DFT results

1. a-SiCN:H with 39 at.% H (modeled as Si36N22C28H54), reaction Si-C + H2S → Si-SH + H-C of one molecule with one Si-C bond, before the molecule arrives at one representative 1.9 Å Si–C bond, attacked Si coordinated by 1 N and 3 C, leaving C by 1 H and 3 Si at 104°, 110° and 121° to that bond: r²SCAN+rVV10 (remark: the glass is a bond-switching model) Bader charge on Si at the site of attack 2.82 e, Bader charge on the leaving C atom -2.09 e
2. porous organosilicate glass (SiCOH) with two methyl groups to three Si (modelled as Si27C18O45H54), reaction Si-O + HBr → Si-Br + H-O of one molecule with one Si-O bond, at one 1.63 Å bond picked for a low product, with the attacked Si bonded to 3 O and 1 C, and the leaving O to 2 Si at an angle of 151° to the bond, with the molecule beside it, before it reacts: r²SCAN+rVV10 (remark: the glass is a bond-switching model) Bader charge on Si at the site of attack 3.15 e, Bader charge on the leaving O atom -1.63 e, net Bader charge on the reacting molecule's Br -0.24 e, QTAIM charge of the transferred H atom 0.23 e
3. hydrogenated a-SiC containing 42 atom % H (Si40C44H60 supercell), reaction Si-H + HF → Si-F + H2 of one molecule with one Si-H bond, at one 1.48 Å bond picked as typical, with the attacked Si bonded to 1 H and 3 C, and the leaving H to 1 Si, at the transition state: r²SCAN+rVV10 (remark: the glass is a bond-switching model) Bader charge on Si at the site of attack 2.74 e, Bader charge on the leaving H atom -0.40 e, net Bader charge on the reacting molecule's F -0.78 e, QTAIM charge of the transferred H atom 0.34 e
4. silicon-rich hydrogenated amorphous silicon nitride (SiN:H) with 13% H (modelled as Si52N56H16), reaction Si-Si + HF → Si-F + H-Si of one molecule with one Si-Si bond, at one 2.44 Å bond picked for a low product, with the attacked Si bonded to 3 N and 1 Si, and the leaving Si to 3 N and 1 Si at angles of 90°, 114° and 119° to the bond, at the transition state: r²SCAN+rVV10 (remark: the glass is a bond-switching model; the highest of 2 saddles; a higher saddle may lie on the way) Bader charge on Si at the site of attack 2.67 e, Bader charge on the leaving Si atom 2.61 e, net Bader charge on the reacting molecule's F -0.76 e, QTAIM charge of the transferred H atom -0.08 e